Simulation summary

- Hf2ZrSe2Te4 in P3m1, trigonal: r2SCAN meta-GGA density of electronic states g(E) within roughly 0.2 eV on either side of the Fermi level 0.150 states/eV per atom
- AgCu2SbTe4 in I-42m, tetragonal, -1.5% biaxial strain in the (110) plane: DFT (PBEsol) density of electronic states g(E) within roughly 0.2 eV on either side of the Fermi level 0.260 states/eV per atom, strain energy Es 3.262 meV/atom, average in-plane normal stress (+ tensile, − compressive) -1.238 GPa
- TaS2 in R-3m, rhombohedral, -0.8% biaxial strain in the (0001) plane: OFR2 density of electronic states g(E) within roughly 0.2 eV on either side of the Fermi level 0.501 states/eV per atom, Fermi velocity averaged over the Fermi surface 5.212 10⁵ m/s
- Au3Ge in Pm-3m, cubic: DFT (PBEsol) density of electronic states g(E) within roughly 0.2 eV on either side of the Fermi level 0.287 states/eV per atom, shear modulus (VRH average) 8.77 GPa, E_Hill 25.78 GPa, C11 148.3 GPa, C12 131.9 GPa, C44 9.16 GPa
- Mo2Sn3Pb in Fmm2, orthorhombic: PBEsol+SOC density of electronic states g(E) within roughly 0.2 eV on either side of the Fermi level 0.521 states/eV per atom
- AuPt in P-6m2, hexagonal: DFT (PBEsol) density of electronic states g(E) within roughly 0.2 eV on either side of the Fermi level 1.274 states/eV per atom, Fermi velocity averaged over the Fermi surface 3.071 10⁵ m/s
- VPd2Al in Fm-3m, cubic: HSE06 hybrid DFT (remark: not the ground state) density of electronic states g(E) within roughly 0.2 eV on either side of the Fermi level 0.475 states/eV per atom, near-EF spin polarization 19.23 %, C11 144.4 GPa, C12 156.8 GPa, C44 79.77 GPa, maximum local spin moment 2.224 μ_B
- HfV2TaC4 in Pmm2, orthorhombic, on the lattice of TiV2TaC4: SOGGA density of electronic states g(E) within roughly 0.2 eV on either side of the Fermi level 0.390 states/eV per atom
- CaPt3Cu2 in P6/mmm: r2SCAN meta-GGA (remark: doubtful) density of electronic states g(E) within roughly 0.2 eV on either side of the Fermi level 0.498 states/eV per atom
- Ca2CuIn in P4/mmm, tetragonal, on the lattice of Ca2AgIn: DFT-LDA density of electronic states g(E) within roughly 0.2 eV on either side of the Fermi level 0.727 states/eV per atom
- AuCdAs in P3m1: HSE06 hybrid DFT (remark: doubtful: it relaxed to a cell whose proportions differ from the given one's by over 8%) density of electronic states g(E) within roughly 0.2 eV on either side of the Fermi level 0.314 states/eV per atom, Fermi velocity averaged over the Fermi surface 8.503 10⁵ m/s, C11 59.98 GPa, C12 101.7 GPa, C13 48.55 GPa, C33 62.71 GPa
- NiAu7 in Fm-3m, cubic: r2SCAN meta-GGA density of electronic states g(E) within roughly 0.2 eV on either side of the Fermi level 0.370 states/eV per atom
- B19 MoIr, +2% biaxial strain in the (001) plane: DFT-LDA density of electronic states g(E) within roughly 0.2 eV on either side of the Fermi level 0.677 states/eV per atom, Fermi velocity averaged over the Fermi surface 5.731 10⁵ m/s
- HfO in P-62m: DFT (PBEsol) density of electronic states g(E) within roughly 0.2 eV on either side of the Fermi level 0.033 states/eV per atom
- Ni2In3 in P-3m1, trigonal: DFT (PBEsol) density of electronic states g(E) within roughly 0.2 eV on either side of the Fermi level 0.333 states/eV per atom
- Sc2HfIr2 in P-3m1, +2.25% uniaxial strain along [11-20], other dimensions held: HSE12s density of electronic states g(E) within roughly 0.2 eV on either side of the Fermi level 0.568 states/eV per atom, strain energy Es 6.861 meV/atom, applied uniaxial stress (σ > 0 for tension) 4.821 GPa
- YPdIn in P-62m, hexagonal: WC density of electronic states g(E) within roughly 0.2 eV on either side of the Fermi level 0.683 states/eV per atom
- NiPSe3 in C2/m, monoclinic, +2.4% biaxial strain in the (001) plane: optB86b-vdW (remark: not the ground state) density of electronic states g(E) within roughly 0.2 eV on either side of the Fermi level 0.573 states/eV per atom, near-EF spin polarization 9.45 %, maximum local spin moment 0.993 μ_B
- B2 TlY: DFT (PBEsol) density of electronic states g(E) within roughly 0.2 eV on either side of the Fermi level 0.713 states/eV per atom, Fermi velocity averaged over the Fermi surface 3.746 10⁵ m/s, shear modulus (VRH average) 19.72 GPa, E_Hill 53.44 GPa, C11 71.47 GPa, C12 56.17 GPa
- W4RhAl5 in P4/m: WC density of electronic states g(E) within roughly 0.2 eV on either side of the Fermi level 0.597 states/eV per atom
- Ni2CuZn4 in I4/mmm, tetragonal: r2SCAN+rVV10 density of electronic states g(E) within roughly 0.2 eV on either side of the Fermi level 0.313 states/eV per atom
- Hf2CuIr in Fm-3m: HSE06 hybrid DFT density of electronic states g(E) within roughly 0.2 eV on either side of the Fermi level 0.392 states/eV per atom
- Ti2PtS4Se2 in P3m1: r2SCAN+rVV10 density of electronic states g(E) within roughly 0.2 eV on either side of the Fermi level 0.134 states/eV per atom
- ZrTiPdIn in P4mm, tetragonal: WC density of electronic states g(E) within roughly 0.2 eV on either side of the Fermi level 0.986 states/eV per atom